Within PBEsol, TiMoW2Ge8 (Pm) is found to have a density of states within about 0.4 eV of the Fermi energy of 0.344 states/eV per atom and an excess enthalpy over a mechanical mixture of Pm TiMo3Ge8 and Pm TiW3Ge8 of -0.678 meV per atom.

Within r²SCAN, a neutral chromium vacancy (V_Cr) in AlB2-type chromium diboride (P6/mmm) (24 atoms per supercell) is found to have a density of states within about 0.4 eV of the Fermi energy of 0.458 states/eV per atom, a spin polarization near E_F of 9.02 %, a net spin magnetisation per cell of 3.551 μ_B and a maximum local spin moment of 2.109 μ_B.

Within SCAN, cupric oxide (P42/mmc) is found to have a density of states within about 0.4 eV of the Fermi energy of 0.558 states/eV per atom.

Cobalt incorporated on the copper sublattice (Co_Cu) in copper iron selenide (P4/nmm) (x_Co = 12.5%) was studied in rev-vdW-DF2, where its density of states within about 0.4 eV of the Fermi energy equals 0.875 states/eV per atom, its spin polarization near E_F equals -9.43 %, its net spin magnetisation per cell equals 2.96 μ_B and its maximum local spin moment equals 1.480 μ_B.

Ge substituting for Sb in SbNbS4 (P-6m2) (11.1% Ge) was studied in LDA, where its density of states within about 0.4 eV of the Fermi energy equals 0.598 states/eV per atom.

Within SCAN, TiRuO4 (P-421m) is found to have a density of states within about 0.4 eV of the Fermi energy of 0.474 states/eV per atom.

Palladium incorporated on the copper sublattice (Pd_Cu) in Be2Cu (Fd-3m) (x_Pd = 6.25%) was studied in PBE, where its density of states within about 0.4 eV of the Fermi energy equals 0.161 states/eV per atom.

Within PBE, LiFe2ZnAs2 (P4mm) is found to have a density of states within about 0.4 eV of the Fermi energy of 0.615 states/eV per atom.

Within PBEsol, Hf substituting for Ta in TaNbCr4 (F-43m) (1 in 4) (remark: doubtful) is found to have a density of states within about 0.4 eV of the Fermi energy of 0.904 states/eV per atom.

N substituting for C (site 2 of 4) in Ta5Nb2C7 (C2/m) (7.14% N) was studied in PBEsol, where its density of states within about 0.4 eV of the Fermi energy equals 0.330 states/eV per atom.

Within PBE, zinc incorporated on the copper sublattice (Zn_Cu) in RuCuAl4 (R-3m) (x_Zn = 25%) is found to have a density of states within about 0.4 eV of the Fermi energy of 0.403 states/eV per atom.

CuGaAl (F-43m) was studied in PBE+D3, where its density of states within about 0.4 eV of the Fermi energy equals 0.279 states/eV per atom.

VW3Ge2Si6 (C2/m) was studied in PBE, where its density of states within about 0.4 eV of the Fermi energy equals 0.256 states/eV per atom.

Within revPBE, a neutral silicon vacancy (V_Si) (next to 1 Co, 1 Ir, 2 Ni and 6 Si) in IrCoNiSi6 (Imm2) (36 atoms per supercell) is found to have a density of states within about 0.4 eV of the Fermi energy of 0.322 states/eV per atom.

Within r²SCAN, platinum incorporated on the ruthenium sublattice (Pt_Ru) in LaRu2Al2B (P4/mmm) (sublattice concentration 1/8) is found to have a density of states within about 0.4 eV of the Fermi energy of 0.359 states/eV per atom.

Within RPBE, platinum incorporated on the nickel sublattice (Pt_Ni) (14-fold site) in Mg3Ni20B6 (Fm-3m) (sublattice concentration 1/20) (remark: doubtful) is found to have a density of states within about 0.4 eV of the Fermi energy of 0.739 states/eV per atom.

Sn2Pb2Si4C5Ge3 (Pm) was studied in r2SCAN+SOC, where its density of states within about 0.4 eV of the Fermi energy equals 0.175 states/eV per atom.

Within LDA, Y2Tl5In (I4/mmm) is found to have a density of states within about 0.4 eV of the Fermi energy of 0.519 states/eV per atom.

Within r²SCAN, C15 HfFe2 (Fd-3m) is found to have a density of states within about 0.4 eV of the Fermi energy of 0.465 states/eV per atom, a spin polarization near E_F of 0.60 % and a maximum local spin moment of 2.392 μ_B.

Within LDA, arsenic incorporated on the germanium sublattice (As_Ge) in Si4C3Ge (Amm2) (sublattice concentration 1/4) is found to have a density of states within about 0.4 eV of the Fermi energy of 0.104 states/eV per atom.

HfTaNbC3 (Imm2) was studied in PBEsol, where its density of states within about 0.4 eV of the Fermi energy equals 0.287 states/eV per atom.

Within PBEsol, a neutral oxygen vacancy (V_O) (next to 1 Nb and 2 Ru) in RuNbO4 (Cmmm) (24 atoms per supercell) is found to have a density of states within about 0.4 eV of the Fermi energy of 0.565 states/eV per atom.

TaWMo2Se8 (Pmm2) was studied in r2SCAN+rVV10 (remark: doubtful), where its density of states within about 0.4 eV of the Fermi energy equals 0.258 states/eV per atom.

SnSi3CGe3 (Pmm2) was studied in r²SCAN, where its density of states within about 0.4 eV of the Fermi energy equals 0.125 states/eV per atom.